First-principles data

At the HSEsol level, Zr2Hf3Ir (No. 166) shows a calculated bandgap of 0.00 eV.